[MACE-MPA-0 (machine-learned potential)] In4GaP3Sb2 in R3m (remark: without LO-TO splitting): ω_max(Γ) = 312 cm^-1